crystal & system & functional & work function [eV] \\
\hline
tin (Sn) & film with its surfaces parallel to the (110) planes, ≈12 Å thick, Sn → In substitution at the outermost Sn sites & DFT (LDA) & 4.16 \\